Computed values

(0001) face of alpha-quartz SiO₂ bearing 9.7 geminal silanols per square nanometer, etch step (*O)SiF3 + CH3F(g) → *OCH3 + SiF4(g) (CH3F breaking the last Si-O back bond; once the site has reacted with 1 HF), computational cell spanning 1.44 nm² in the surface plane / r²SCAN+rVV10 (remark: this method missed its lab check on barriers; other bonds change too) / activation energy from the adsorbed state 3.90 eV / TS energy relative to isolated reactants 3.48 eV / E(TS) − E(adsorbed products) 3.40 eV